DFT results

formula & system & theory & remark & result \\
\hline
Os$_{2}$Al$_{3}$-type Ru$_{2}$Al$_{3}$(110)–F–Os$_{2}$Al$_{3}$-type Ru$_{2}$Al$_{3}$(110) junction with 8 F atoms per nm² & written bottom/top, parallel close-packed rows & r²SCAN & an idealized interface; a lower structure may exist & mean Bader charge of the interlayer's F atoms -0.97 e; shortest F-Al distance 1.75 Å; shortest F-Ru distance 2.41 Å \\
the B20 CoSi(001) / 7.8 F atoms per nm² / B20 CoSi(001) junction & listed from the bottom up, close-packed rows parallel & r²SCAN & an idealized interface & mean Bader charge of the interlayer's F atoms -0.89 e; shortest F-Si distance 1.60 Å; shortest F-Co distance 2.01 Å \\
W-W contact between bcc (110) faces with interfacial F at 12.3 at/nm² & written bottom/top, parallel close-packed rows & r²SCAN & an idealized interface & mean Bader charge of the interlayer's F atoms -0.75 e; shortest F-W distance 2.12 Å \\